DFT results

With PBEsol ΔSCF on r2SCAN+rVV10 geometries, we obtain for a surface Ni atom (bonded to 4 Si, and to F of the adsorbate; 0.2 Å above the adsorbate-free surface's top heavy atom) beside reacted MoF6 (split into F4Mo (on Ni and Si) and 2 × F (on Si)) on bare (010) surface of NiSi (space group Pnma, b < a and b < c) (coverage 0.89 per nm²) (remark: its lab check passed, but had no case like this; the thin slab distorts; the surface is metastable, as it has a lower form; other products may be lower) a Ni 2p3/2 BE shift from the substrate signal of -0.60 eV.